KFe2F6 (space group P4/mmm) | r2SCAN+U | volume 14.2 Å³ per atom
orthorhombic AlGeLi3O5 (space group Pna2_1) | r2SCANh | energy of formation -2.48 eV per atom
tetragonal As2Ba2CrO2Zn2 (space group I4/mmm) | r2SCAN meta-GGA | volume 19.2 Å³ per atom
TiCoB (space group P-62m) | a learned potential, on a structure that the potential relaxed and DFT didn't | volume by a learned potential, on a structure that it relaxed and DFT didn't 10.20 Å³ per atom | formation energy by a learned potential, on a structure that it relaxed and DFT didn't -0.662 eV per atom | energy above rivals by a learned potential, on a structure that it relaxed and DFT didn't 2 meV per atom
cubic F6KTa (space group Fm-3m) | HSE06 hybrid DFT | calculated least direct gap 8.79 eV
CsCo2H4 (space group F-43m) | r2SCAN meta-GGA | largest atomic moment 1.85 μB | magnetisation 0.00 T
orthorhombic Pt4Rb3Tl3 (space group Cmmm) | r2SCAN meta-GGA | energy of formation -0.17 eV per atom
orthorhombic AuCa2La (space group Pmn2_1) | r2SCAN meta-GGA | density 5.24 g/cm³ | energy above competing phases 43 meV/atom | cohesive energy 3.33 eV/atom | states at Fermi level 1.07 per eV per atom